Simulation summary

crystal & symmetry & system & method & remark & calculated band-gap energy [eV] \\
\hline
LaRuIrP2 & P4/nmm & (100) surface, 4.2 Å film & vdW-DF-C09 & - & 0.0 \\
Sc$_{2}$GaSn$_{3}$ & I4$_{1}$/amd, tetragonal & - & PBEsol & - & 0.0 \\
(100) LuPtAl surface & Pnma, orthorhombic & 10.0 Å thick film & HSE06 & - & 0.0 \\
(0001) Ti$_{3}$W$_{4}$ surface & R$\bar{3}$m, rhombohedral & 19.0 Å thick film & HSE06 & - & 0.0 \\
Ir$_{4}$Pt$_{4}$Cu$_{3}$Ni$_{3}$ & P1, triclinic & - & HSE06 & - & 0.0 \\
(010) CaMg$_{5}$Se$_{6}$ surface & C2/m, monoclinic & 5.9 Å thick film & HSE06 & - & 0.6 \\
LuPdAl & P-62m & (10-10) surface, 18.6 Å film & HSE06 & - & 0.0 \\
RbCrI$_{3}$ & C2/m, monoclinic & - & HSE06 & - & 2.1 \\
Mn$_{2}$IrAl & F$\bar{4}$3m, cubic & - & r2SCAN+rVV10 & - & 0.0 \\
LuScTaNbO$_{8}$ & P2, monoclinic & - & LDA & - & 3.7 \\
TaHfS3Se & Pm, No. 6 & 2D sheet, 1L nanosheet & HSE06+D3(BJ) & - & 0.0 \\
CdGeO$_{3}$ (cadmium metagermanate) & C2/c, monoclinic & (001) slab, 5.3 Å thick film & r²SCAN & - & 1.9 \\
Cs$_{2}$CuMnI$_{2}$Cl$_{4}$ & Fmmm, orthorhombic & - & LDA+U & - & 0.4 \\
CdSn$_{2}$I$_{6}$ & C2/m, monoclinic & two-dimensional crystal, layer number N = 1 & r2SCAN+D3(BJ)-ATM & - & 2.2 \\
TaTi$_{4}$Pt$_{3}$ & Cmmm, orthorhombic & - & LAK & - & 0.0 \\
MgSc2Mn & P4/mmm & - & HSE06 & - & 0.0 \\
Hf2Co6B & - & (111) film, about 9 Å thick (on the ordered crystal's own axes) & HSE06 & - & 0.0 \\
W$_{2}$O$_{3}$I$_{4}$ & C2/m, monoclinic & two-dimensional crystal, 2L & PBEsol & - & 0.0 \\
(11$\bar{2}$0) RbSbTe$_{2}$ surface & R3m, rhombohedral & 8.9 Å thick film & HISS & - & 1.9 \\
HfTaNb & I4mm, tetragonal & - & HSE06 & - & 0.0 \\
Cs$_{2}$TaCl$_{4}$I$_{2}$ & I4/mmm, tetragonal & - & HSE06 & doubtful: a missing or small moment may come from starting with too little spin, or none & 0.0 \\
(001) NiAu$_{2}$ surface & C2/m, monoclinic & 6.7 Å thick film & PBEsol+DMFT & - & 0.0 \\
BaSrAg$_{8}$Zn$_{2}$ & P$\bar{6}$m2, hexagonal & - & HSE06 & - & 0.0 \\
BaMg2Au & - & (001) film, about 13 Å thick (on the ordered crystal's own axes), with Cd for the outermost Mg & HSE06 & - & 0.0 \\